According to PBEsol, the copper indium tin selenide CuInSnSe₄ [I4̄] (remark: doubtful: two programs disagree under PBEsol) has a mean lattice thermal conductivity at 300 K of 3.300 W/(m K), a lattice thermal conductivity across the c axis at 300 K of 2.849 W/(m K) and a mean lattice thermal conductivity at 300 K with a single isotope of each element of 3.347 W/(m K).

At the PBEsol level, CaGa₂SiP₃N [Cm] shows a calculated band gap of 0.35 eV.

At the PET-OMat-S (machine-learned potential) level, intermetallic Mo₄Ni₃ [P6/mmm] shows a volume of 13.5 Å³ per atom.

According to PBEsol, intermetallic LaRu₂Al₂ [I4/mmm] (remark: without LO-TO splitting) has a top optical phonon of 362 cm⁻¹.